We ran r2SCAN+rVV10 on a (010) slab of monoclinic Zr2TiN2 (space group C2/m) and found that its specific surface energy is 1.94 J/m^2.

When tetragonal Hf3Mo2N3 (space group I4/mmm) is calculated with r2SCAN meta-GGA, the modulus of rigidity is 171 GPa and the elastic modulus is 424 GPa.

We ran HSE06 hybrid DFT on Cs4AuCl3 (space group P4/mmm) and found that its calculated E_g is 2.81 eV.

We ran a learned potential, on slabs that it relaxed and DFT didn't on orthorhombic Hf2CoCuGe2 (space group Pmc21) and found that its ⟨γ⟩_Wulff (MLIP-relaxed slabs, not DFT-relaxed) is 2.178 J/m^2, its percentage area of the dominant form in the equilibrium habit, from slabs optimised with a machine-learned interatomic potential and not DFT is 24 %, its Wulff shape flatness (MLIP-relaxed slabs, no DFT relaxation) is 1.03, its elongation of the equilibrium crystal shape from slabs relaxed with a machine-learned potential rather than DFT is 1.01 and its Wulff shape sphericity (MLIP-relaxed slabs, no DFT relaxation) is 0.96.